First-principles data

Crystal  Symmetry  Case  Theory  Remark  Result
lead tin selenide PbSnSe2  -  free-standing 2D crystal  PW91  doubtful  ionisation energy 3.94 eV
titanium gallium oxide TiGa3O6  R3  -  SevenNet-l3i5 (machine-learned potential)  -  formation energy per atom -2.03 eV/atom
HfSiO4  I41/amd  -  HSE06  -  calculated direct band gap 7.571 eV
Pt-Ni compound Pt2Ni3  C2/m  (001)-oriented surface, 8.4 Å thick layer  PBE  -  E_vac − EF 4.81 eV
gallium indium antimonide GaInSb2  P3m1  neutral Sb antisite on the In site, 36 atoms/cell  PBE+D3(BJ)  doubtful  net spin magnetic moment per cell 0.247 Bohr magnetons; maximum atom-resolved spin moment 0.065 Bohr magnetons
ScInN2  -  (11-20) film, about 8 Å thick ({110} on the underlying cubic axes), with As for the outermost N  PBEsol  -  E_vac − EF 4.33 eV
In-Bi compound InBi  F-43m  (110)-oriented surface, 14.2 Å thick layer  optB88-vdW  doubtful: it includes the strain energy of another functional's geometry  surface energy 0.34 J/m2
Ag2As2S3Se3  Cm  -  PBEsol  -  mean nearest-neighbour (NN) distance of selenium for a coordination number of 2 2.496 Å
ruthenium iron cobalt silicide RuFeCoSi  F-43m  -  LDA  -  formation energy per atom -0.33 eV/atom
Ti-Mo compound TiMo  Cmmm  neutral Ti antisite on the Mo site, titanium-rich, 32 atoms/cell  r2SCAN+D3(BJ)-ATM  doubtful: it includes the strain energy of another functional's geometry  energy of formation 0.00 eV
mercury zinc telluride HgZnTe2  P3m1  (11-20)-oriented surface, 9.0 Å thick layer  PBE  -  ionisation energy 5.25 eV
hafnium zirconium nitride HfZr2N3  P-3m1  Nb replacing Zr (site 1 of 2), 25% Nb substitution  PBEsol  -  D(E) averaged from about 0.4 eV below to about 0.4 eV above EF 0.293 states/eV per atom